Crystal	System	Theory	Nuclear quadrupole coupling constant (NQCC) of gallium-69 [MHz]	Integrated spin magnetization in the atom's Voronoi volume [electrons]
hexagonal gallium(III) nitride	P incorporated on the N sublattice, charge +1, spin 1/2, about C1 symmetry, nucleus: Ga with 3 N at 1.92 to 1.93 Å and 1 P at 2.23 Å, 2.23 Å from the atom with the most spin	r²SCAN on HSE06 geometries	7.89	0.001